tetragonal WSi<sub>2</sub> in No. 139 by DFT (LDA) → ΔE<sub>f</sub> -0.44 eV atom⁻¹ [experimental value: formation enthalpy = -22 kcal/mol (C11 tetragonal)]
Li2PbCl6 in P-31m by r2SCAN+rVV10 → atomic volume 21.9 Å^3/atom